First-principles data

Task: estimate the MACE-MPA-0 (machine-learned potential) result for In4GaSb5 [R3m].
Answer: shear modulus (Hill average) 18.22 GPa, Young's modulus (Hill average) 47.77 GPa, elastic constant C11 71.91 GPa, elastic constant C12 29.28 GPa, elastic constant C13 24.15 GPa and elastic constant C33 79.57 GPa

Q: What does SevenNet-l3i5 (machine-learned potential) give for ordered Mg0.5Zn0.5Ge2O5 [Amm2]?
A: The transverse speed of sound in a polycrystal is 3.617 km/s and the elastic Debye temperature is 540.1 K.

Task: estimate the PBEsol result for a (001)-oriented intermetallic CaBi2 surface [Cmcm] (9.0 Å thick film).
Answer: work function 3.64 eV

Q: What does LDA give for a (11-20)-oriented C1 N1 Na1 O1 surface [R3m] (6.9 Å thick film)?
A: The electron affinity is 1.91 eV.